Calculated properties

Crystal & Symmetry & Case & Functional & Remark & Result \\
\hline
trigonal Hf$_{2}$ZrNbN$_{4}$ & No. 156 & - & OFR2 & - & electronic DOS in a window of about ±0.2 eV centered on the Fermi energy 0.354 states/eV per atom \\
rhombohedral Sc$_{2}$Ti$_{3}$Ir & No. 166 & - & HSE & - & electronic DOS in a window of about ±0.2 eV centered on the Fermi energy 0.588 states/eV per atom; spin polarization P close to the Fermi level -41.66 %; G$_{H}$ 45.00 GPa; Young's modulus E in the Hill approximation 119.7 GPa; elastic stiffness c11 159.6 GPa; elastic stiffness c12 88.91 GPa \\
K2MoBr6 & R-3 & - & PBEsol+SOC & - & electronic DOS in a window of about ±0.2 eV centered on the Fermi energy 0.548 states/eV per atom; highest spin magnetic moment among all atomic sites 1.657 Bohr magnetons; maximum absolute m$_{orb}$ over all atomic sites 0.132 Bohr magnetons \\
cubic Mo$_{3}$Pb & No. 223 & - & r²SCAN & - & electronic DOS in a window of about ±0.2 eV centered on the Fermi energy 0.611 states/eV per atom \\
B33 HfPt & - & - & HSE & - & electronic DOS in a window of about ±0.2 eV centered on the Fermi energy 0.391 states/eV per atom; mean magnitude of the group velocity on the Fermi surface 4.881 10⁵ m/s \\
monoclinic SrLaO$_{4}$ & No. 8 & +0.75% (100) biaxial strain & TPSS & doubtful: the average over energy may be far from the value at the Fermi level itself, and can even change the other way & electronic DOS in a window of about ±0.2 eV centered on the Fermi energy 1.164 states/eV per atom \\
tetragonal MnCo$_{5}$Ni$_{2}$ & No. 139 & - & GGA-PBEsol & - & electronic DOS in a window of about ±0.2 eV centered on the Fermi energy 1.230 states/eV per atom; spin polarization P close to the Fermi level -19.55 %; G$_{H}$ 113.2 GPa; Young's modulus E in the Hill approximation 288.5 GPa; elastic stiffness c11 410.5 GPa; elastic stiffness c12 77.05 GPa \\
tetragonal Mg$_{2}$Zr$_{2}$Cd & No. 139 & - & WC & - & electronic DOS in a window of about ±0.2 eV centered on the Fermi energy 0.917 states/eV per atom \\
tetragonal HfTaSi$_{2}$ & No. 123 & in the HfTaAl$_{2}$ lattice & r²SCAN & - & electronic DOS in a window of about ±0.2 eV centered on the Fermi energy 0.574 states/eV per atom; unscreened plasma energy averaged over polarisation directions 6.547 eV; bare in-plane plasma frequency ω$_{p}$,ab 6.496 eV; intraband plasma energy for polarisation parallel to the c axis 6.647 eV; direction-averaged ρλ 8.981 10⁻¹⁶ Ω m²; ρ$_{0λ}$ within the basal plane 9.338 10⁻¹⁶ Ω m² \\
V2SiMoC4 & P3m1 & -1% biaxial strain in the (0001) plane & SCAN+rVV10 & - & electronic DOS in a window of about ±0.2 eV centered on the Fermi energy 0.438 states/eV per atom; elastic strain energy 2.518 meV/atom; mean in-plane stress (negative in compression) -3.459 GPa \\
HfTi2Mo & Immm & on the lattice of HfTi2Cr & LAK & - & electronic DOS in a window of about ±0.2 eV centered on the Fermi energy 0.981 states/eV per atom; mean magnitude of the group velocity on the Fermi surface 3.286 10⁵ m/s \\
orthorhombic Nb$_{3}$MoSi$_{2}$Ge$_{2}$ & No. 25 & - & r²SCAN & doubtful: it relaxed to a cell whose proportions differ from the given one's by over 8% & electronic DOS in a window of about ±0.2 eV centered on the Fermi energy 0.448 states/eV per atom \\